Computed values

[GGA-PBEsol] single Na adatom on one-layer MoTe₂ (remark: the same calculation in r2SCAN+rVV10 missed its lab check on barriers): lowest-barrier direction's hop activation energy = 0.079 eV
[HSE06//r2SCAN+rVV10] adsorbed Mn monomer on ML 1T-SnS₂ (remark: the same calculation in r2SCAN+rVV10 missed its lab check on barriers; the program warned about an electronic state; may depend on the cell and k-mesh): lowest-barrier direction's hop activation energy = 1.184 eV
[GGA-PBEsol] a single Al adatom on Al(111) with Co in a quarter of its top layer (remark: not checked against measurements; a lower route may have been missed; the adatom is partly embedded, or the surface buckles under it; probably depends on the cell's size; the clean slab's structure differs between functionals; the added element's arrangement is assumed): lowest-barrier direction's hop activation energy = 1.462 eV
[RPBE] single Os adatom on uncoated TaC(100) (remark: the same calculation in r2SCAN+rVV10 missed its lab check on barriers): lowest-barrier direction's hop activation energy = 0.409 eV